DFT results

At the PET-OMat-S (machine-learned potential) level, the orthorhombic Ta-Nb-W-Mo compound Ta2NbWMo2(0 1 0) surface [Cmm2] (9.2 Å thick film) shows an E_surf of 2.51 J/m2. At the PET-OMat-S (machine-learned potential) level, the hexagonal NiTe(11-20) surface (7.9 Å thick film) shows an E_surf of 0.48 J/m2. According to PET-OMat-S (machine-learned potential), the L12 Cu3Al(1 1 1) surface [Pm-3m] (6.4 Å thick film) has an E_surf of 1.32 J/m2. According to GGA-PBEsol, the chalcopyrite InAgSe2(1 1 0) surface [I-42d] (6.6 Å thick film) (remark: doubtful: it includes the strain energy of another functional's geometry) has an E_surf of 0.37 J/m2.